DFT results

Calculations on CdAlSbTe (Pmm2, no. 25) with a fit to the RPA's screening (on r2SCAN's bands) yield an inverse screening length of 1.12 Å⁻¹. Calculations on ordered Cd0.2Zn0.8Se (I-4m2, no. 119) with a fit to the RPA's screening (on r2SCAN's bands) yield an inverse screening length of 1.21 Å⁻¹. Calculations on TaSb3O7 (P1, no. 1) with a fit to the RPA's screening (on r2SCAN's bands) yield an inverse screening length of 1.32 Å⁻¹. With a fit to the RPA's screening (on r2SCAN's bands), we obtain for NaGeTaO5 (C2/c, no. 15) an inverse screening length of 1.33 Å⁻¹. With a fit to the RPA's screening (on r2SCAN's bands), we obtain for ordered Hg0.5Cd0.5S (P3m1, no. 156) an inverse screening length of 1.21 Å⁻¹. Calculations on RbInO2 (rubidium indium oxide) (R-3m, no. 166) with a fit to the RPA's screening (on r2SCAN's bands) yield an inverse screening length of 1.40 Å⁻¹. With a fit to the RPA's screening (on r2SCAN's bands), we obtain for chalcopyrite CuAlTe2 an inverse screening length of 1.18 Å⁻¹. With a fit to the RPA's screening (on r2SCAN's bands), we obtain for ordered Rb0.5Na0.5TaO3 (Fm-3m, no. 225) an inverse screening length of 1.37 Å⁻¹. Calculations on α-As2Te3 (C2/m, no. 12) with a fit to the RPA's screening (on r2SCAN's bands) yield an inverse screening length of 1.18 Å⁻¹. With a fit to the RPA's screening (on r2SCAN's bands), we obtain for Ag2MgSiTe4 (I-4, no. 82) an inverse screening length of 1.15 Å⁻¹. Calculations on MgAl2O4 (magnesium aluminum oxide) (Imma, no. 74) with a fit to the RPA's screening (on r2SCAN's bands) yield an inverse screening length of 1.48 Å⁻¹. Calculations on BaAg2SnS4 (barium silver tin sulfide) (I222, no. 23) with a fit to the RPA's screening (on r2SCAN's bands) yield an inverse screening length of 1.25 Å⁻¹. With a fit to the RPA's screening (on r2SCAN's bands), we obtain for CsBiO2 (cesium bismuth oxide) (C2/c, no. 15) an inverse screening length of 1.23 Å⁻¹. Calculations on GaAlN2 (Pna21) with a fit to the RPA's screening (on r2SCAN's bands) yield an inverse screening length of 1.40 Å⁻¹. With a fit to the RPA's screening (on r2SCAN's bands), we obtain for ordered Mg0.5Hg0.5SnP2 (I-4, no. 82) an inverse screening length of 1.18 Å⁻¹. With a fit to the RPA's screening (on r2SCAN's bands), we obtain for YAl3O6 (yttrium aluminum oxide) (C2/c, no. 15) an inverse screening length of 1.44 Å⁻¹. Calculations on Ba4HfAs4 (barium hafnium arsenide) (P42/nmc, no. 137) with a fit to the RPA's screening (on r2SCAN's bands) yield an inverse screening length of 1.16 Å⁻¹. Calculations on Cu2CdSiS4 (Pmn21) with a fit to the RPA's screening (on r2SCAN's bands) yield an inverse screening length of 1.30 Å⁻¹. With a fit to the RPA's screening (on r2SCAN's bands), we obtain for α-P4S5 an inverse screening length of 1.24 Å⁻¹. With a fit to the RPA's screening (on r2SCAN's bands), we obtain for LaBi5O9 (lanthanum bismuth oxide) (Cm, no. 8) an inverse screening length of 1.31 Å⁻¹. Calculations on Na5AsSe4Br2 (Amm2, no. 38) with a fit to the RPA's screening (on r2SCAN's bands) yield an inverse screening length of 1.11 Å⁻¹. With a fit to the RPA's screening (on r2SCAN's bands), we obtain for CaLa2Te4 (calcium lanthanum telluride) (I-42d, no. 122) an inverse screening length of 1.23 Å⁻¹. Calculations on ordered Cd0.5Zn0.5Te (I-42d, no. 122) with a fit to the RPA's screening (on r2SCAN's bands) yield an inverse screening length of 1.15 Å⁻¹. With a fit to the RPA's screening (on r2SCAN's bands), we obtain for perovskite DyGaO3 an inverse screening length of 1.47 Å⁻¹. With a fit to the RPA's screening (on r2SCAN's bands), we obtain for ordered Mg0.125Zn0.875O (P3m1, no. 156) an inverse screening length of 1.37 Å⁻¹. Calculations on SbS2 (P21, no. 4) with a fit to the RPA's screening (on r2SCAN's bands) yield an inverse screening length of 1.24 Å⁻¹. Calculations on alumotantite (AlTaO4) with a fit to the RPA's screening (on r2SCAN's bands) yield an inverse screening length of 1.45 Å⁻¹. Calculations on Mg2HfO4 (magnesium hafnium oxide) (C2/m, no. 12) with a fit to the RPA's screening (on r2SCAN's bands) yield an inverse screening length of 1.37 Å⁻¹. Calculations on chalcopyrite BeSnAs2 (I-42d) with a fit to the RPA's screening (on r2SCAN's bands) yield an inverse screening length of 1.20 Å⁻¹. With a fit to the RPA's screening (on r2SCAN's bands), we obtain for ordered CuIn0.5Al0.5Se0.5S1.5 (P1, no. 1) an inverse screening length of 1.25 Å⁻¹. Calculations on KSnO2 (potassium tin oxide) (P-1, no. 2) with a fit to the RPA's screening (on r2SCAN's bands) yield an inverse screening length of 1.32 Å⁻¹. Calculations on SrCu2O2 (strontium copper oxide) (I41/amd, no. 141) with a fit to the RPA's screening (on r2SCAN's bands) yield an inverse screening length of 1.34 Å⁻¹.